First-principles data

Within r²SCAN+U, CoAuO2 [#166] (calculated at 300 K) is found to have a lattice thermal conductivity (a) of 86 W/(m K), a lattice thermal conductivity (b) of 86 W/(m K) and a lattice thermal conductivity (c) of 47 W/(m K).
Zn2TeSe [#115] (calculated at 300 K) was studied in r²SCAN+rVV10, where its lattice thermal conductivity equals 13 W/(m K), its isotopically pure lattice thermal conductivity equals 14 W/(m K), its lattice thermal conductivity in 100 nm grains equals 6.1 W/(m K), its lattice thermal diffusivity equals 8.3 mm²/s, its isochoric heat capacity equals 1.57 MJ/(m³ K) and its heat capacity weighted anharmonic linewidth percent of frequency equals 1.1.
Within DFT (r2SCAN), Ag2CuTaS4 [#31] (calculated at 300 K) is found to have a lattice thermal conductivity of 0.56 W/(m K), an isotopically pure lattice thermal conductivity of 0.56 W/(m K), a lattice thermal conductivity in 100 nm grains of 0.47 W/(m K), a lattice thermal diffusivity of 0.32 mm²/s, an isochoric heat capacity of 1.76 MJ/(m³ K) and a heat capacity weighted anharmonic linewidth percent of frequency of 6.2.
Within r²SCAN+rVV10, Si(SO4)2 [#12] (calculated at 300 K) is found to have a lattice thermal conductivity of 6.5 W/(m K), an isotopically pure lattice thermal conductivity of 6.5 W/(m K), a lattice thermal conductivity in 100 nm grains of 5.5 W/(m K), a lattice thermal diffusivity of 3.1 mm²/s, an isochoric heat capacity of 2.08 MJ/(m³ K) and a heat capacity weighted anharmonic linewidth percent of frequency of 2.4.
Within DFT (r2SCAN), SrBi2Nb2O9 [Cmc21] (at 300 K) is found to have a lattice thermal conductivity (a) of 0.97 W/(m K), a lattice thermal conductivity (b) of 1.5 W/(m K) and a lattice thermal conductivity (c) of 1.6 W/(m K).
CsK2AuO2 [#62] (calculated at 300 K) was studied in DFT (r2SCAN), where its lattice thermal conductivity equals 0.85 W/(m K), its isotopically pure lattice thermal conductivity equals 0.86 W/(m K), its lattice thermal conductivity in 100 nm grains equals 0.76 W/(m K), its lattice thermal diffusivity equals 0.53 mm²/s, its isochoric heat capacity equals 1.60 MJ/(m³ K) and its heat capacity weighted anharmonic linewidth percent of frequency equals 5.5.
Within r²SCAN+U, MnO2 [P42/m] (at 600 K) is found to have a lattice thermal conductivity of 19 W/(m K), an isotopically pure lattice thermal conductivity of 19 W/(m K), a lattice thermal conductivity in 100 nm grains of 12 W/(m K), a lattice thermal diffusivity of 7.0 mm²/s, an isochoric heat capacity of 2.68 MJ/(m³ K) and a heat capacity weighted anharmonic linewidth percent of frequency of 1.1.
Zr3Pd4Bi2Sb2 [#121] (calculated at 600 K) was studied in DFT (r2SCAN), where its lattice thermal conductivity (a) equals 3.1 W/(m K), its lattice thermal conductivity (b) equals 3.1 W/(m K) and its lattice thermal conductivity (c) equals 3.0 W/(m K).
HgZnSe2 [#115] (calculated at 300 K) was studied in r²SCAN+rVV10, where its lattice thermal conductivity equals 1.5 W/(m K), its isotopically pure lattice thermal conductivity equals 1.5 W/(m K), its lattice thermal conductivity in 100 nm grains equals 1.2 W/(m K), its lattice thermal diffusivity equals 0.93 mm²/s, its isochoric heat capacity equals 1.56 MJ/(m³ K) and its heat capacity weighted anharmonic linewidth percent of frequency equals 5.2.
Within DFT (r2SCAN), CdGeN2 [#122] (calculated at 600 K) is found to have a lattice thermal conductivity (a) of 12 W/(m K), a lattice thermal conductivity (b) of 12 W/(m K) and a lattice thermal conductivity (c) of 11 W/(m K).
corundum-type In2O3 (calculated at 600 K) was studied in DFT (r2SCAN), where its lattice thermal conductivity (a) equals 7.2 W/(m K), its lattice thermal conductivity (b) equals 7.2 W/(m K) and its lattice thermal conductivity (c) equals 7.1 W/(m K).
AlSiAsSe [#156] (calculated at 300 K) was studied in r²SCAN+rVV10, where its lattice thermal conductivity equals 29 W/(m K), its isotopically pure lattice thermal conductivity equals 32 W/(m K), its lattice thermal conductivity in 100 nm grains equals 13 W/(m K), its lattice thermal diffusivity equals 19 mm²/s, its isochoric heat capacity equals 1.51 MJ/(m³ K) and its heat capacity weighted anharmonic linewidth percent of frequency equals 0.44.
Ba2ScGaO5 [Imma] (at 600 K) was studied in DFT (r2SCAN), where its lattice thermal conductivity (a) equals 2.1 W/(m K), its lattice thermal conductivity (b) equals 1.5 W/(m K) and its lattice thermal conductivity (c) equals 1.8 W/(m K).
AgCrTeF2 [#123] (calculated at 300 K) was studied in DFT (r2SCAN) (remark: metallic, and in good metals electrons carry most of the heat; the lattice part leaves out scattering by electrons, so may be too high), where its lattice thermal conductivity equals 8.3 W/(m K), its isotopically pure lattice thermal conductivity equals 8.4 W/(m K), its lattice thermal conductivity in 100 nm grains equals 7.0 W/(m K), its lattice thermal diffusivity equals 4.0 mm²/s, its isochoric heat capacity equals 2.09 MJ/(m³ K) and its heat capacity weighted anharmonic linewidth percent of frequency equals 2.7.
W3MoTe6Se2 [P-6m2] (at 600 K) was studied in r²SCAN+rVV10, where its lattice thermal conductivity (a) equals 16 W/(m K), its lattice thermal conductivity (b) equals 16 W/(m K) and its lattice thermal conductivity (c) equals 0.59 W/(m K).
Within DFT (r2SCAN), Mg2PdF8 [#12] (calculated at 600 K) is found to have a lattice thermal conductivity of 3.0 W/(m K), an isotopically pure lattice thermal conductivity of 3.0 W/(m K), a lattice thermal conductivity in 100 nm grains of 2.5 W/(m K), a lattice thermal diffusivity of 0.89 mm²/s, an isochoric heat capacity of 3.37 MJ/(m³ K) and a heat capacity weighted anharmonic linewidth percent of frequency of 6.1.
Within r²SCAN+rVV10, BaEr2Se4 [Pnma] (at 600 K) is found to have a lattice thermal conductivity (a) of 0.97 W/(m K), a lattice thermal conductivity (b) of 1.9 W/(m K) and a lattice thermal conductivity (c) of 1.1 W/(m K).
Within r²SCAN+rVV10, SrCaZnSbAs [Cmc21] (at 600 K) is found to have a lattice thermal conductivity of 1.3 W/(m K), an isotopically pure lattice thermal conductivity of 1.3 W/(m K), a lattice thermal conductivity in 100 nm grains of 1.1 W/(m K), a lattice thermal diffusivity of 0.84 mm²/s, an isochoric heat capacity of 1.50 MJ/(m³ K) and a heat capacity weighted anharmonic linewidth percent of frequency of 3.4.
orthoferrite TmFeO3 (calculated at 300 K) was studied in r²SCAN+U, where its lattice thermal conductivity (a) equals 5.1 W/(m K), its lattice thermal conductivity (b) equals 4.6 W/(m K) and its lattice thermal conductivity (c) equals 5.2 W/(m K).
Within DFT (r2SCAN), LiHoW2O8 [#13] (calculated at 300 K) is found to have a lattice thermal conductivity (a) of 2.0 W/(m K), a lattice thermal conductivity (b) of 1.0 W/(m K) and a lattice thermal conductivity (c) of 1.5 W/(m K).
Within DFT (r2SCAN), Ba4Ir3TaO12 [#166] (calculated at 300 K) is found to have a lattice thermal conductivity (a) of 4.3 W/(m K), a lattice thermal conductivity (b) of 4.3 W/(m K) and a lattice thermal conductivity (c) of 5.3 W/(m K).
8H-ZnS [#186] (calculated at 600 K) was studied in DFT (r2SCAN), where its lattice thermal conductivity equals 12 W/(m K), its isotopically pure lattice thermal conductivity equals 12 W/(m K), its lattice thermal conductivity in 100 nm grains equals 5.6 W/(m K), its lattice thermal diffusivity equals 5.8 mm²/s, its isochoric heat capacity equals 2.06 MJ/(m³ K) and its heat capacity weighted anharmonic linewidth percent of frequency equals 4.1.
BaSr4Au2O8 [I4/mmm] (at 600 K) was studied in DFT (r2SCAN), where its lattice thermal conductivity (a) equals 2.0 W/(m K), its lattice thermal conductivity (b) equals 2.0 W/(m K) and its lattice thermal conductivity (c) equals 2.4 W/(m K).
Within DFT (r2SCAN), SrCdB2O5 [C2/c] (at 600 K) is found to have a lattice thermal conductivity of 1.3 W/(m K), an isotopically pure lattice thermal conductivity of 1.3 W/(m K), a lattice thermal conductivity in 100 nm grains of 1.2 W/(m K), a lattice thermal diffusivity of 0.45 mm²/s, an isochoric heat capacity of 2.97 MJ/(m³ K) and a heat capacity weighted anharmonic linewidth percent of frequency of 6.6.